Computed values

With HSE06+BSE, we obtain for AlBN2 (Pmc2_1) (-3.6% biaxial strain in (100), no Poisson relaxation) a BSE refractive index at 589 nm of 2.237. Calculations on MgAl2O4 spinel (Fd-3m) (uniaxial [111] strain of -4.5%, laterally clamped) with HSE06+BSE yield a BSE refractive index at 589 nm of 1.763. Experiment gives unstrained MgAl2O4 (spinel, Fd-3m) a refractive index of 1.723 (at 589 nm, synthetic). Calculations on post-perovskite CaSnO3 with HSE06+BSE yield a BSE refractive index at 589 nm of 2.039. With HSE06+BSE, we obtain for LiGaSSe (I2_12_12_1) (-3% biaxial strain in (010), no Poisson relaxation) a BSE refractive index at 589 nm of 2.572.